DFT results

| formula | space group | method | least direct gap in r2SCAN, from whose bands the model starts [eV] |
|---|---|---|---|
| ordered Cs0.5Rb1.5S | Pmc21 | DFT (r2SCAN) | 2.77 |
| CsRb2P | Fm-3m | DFT (r2SCAN) | 1.64 |
| BaBe2N2 | I4/mcm | DFT (r2SCAN) | 1.66 |